DFT results

Ca5Pd24Ag2Tl in #65
functional: r2SCAN meta-GGA
ΔEf: -0.34 eV per atom